Computed values

r²SCAN+rVV10 run on initially clean Nb(110) after adsorption of 13.0 N atoms per nm², 0.92 nm² supercell (remark: a rebuilt layer, which a real surface needn't reach; from a provisional projection) finished: pre-modification mean ICOHP of the Nb-Nb back bonds that survive, at surface Nb that becomes bonded to 1 added N = -1.85 eV, ⟨ICOHP⟩ of intact Nb–Nb backbonds, after modification, surface Nb with 1 added N = -1.64 eV